Computed values

PBE+D3(BJ) gives ZnSn3O4 in P4mm (fixed CdSn3O4 cell) a mean nearest-neighbor separation of 2.099 angstrom and a mean bond length between the Zn site and its 4 nearest neighbours of 2.020 angstrom. vdW-DF-cx gives PdNiGeSi in P21/m (+3% isotropic strain within the (001) plane) a density of states N(E) averaged over approximately EF ± 0.2 eV of 0.343 states/eV per atom.